Computed values

α-cristobalite SiO2(101) with 4.9 single silanols per nm², band of the Hf-O stretch of OH bonded to Hf (mixed with the bend of OH bonded to Hf; the 2nd highest in wavenumber of 3 such; one mode per cell) at the reacting site before the step Hf-O-H* + TiCl4 → Hf-O-TiCl3* + HCl (earlier: HfCl4 binds at O-H and loses Cl as HCl, then H2O replaces the grafted group's Cl with OH, releasing HCl (three times)), 1.6 nm² cell by r²SCAN+rVV10 (remark: such values missed their lab check in r2SCAN+rVV10; less sure, as it couples to atoms that were held) -> harmonic frequency ω 616 1/cm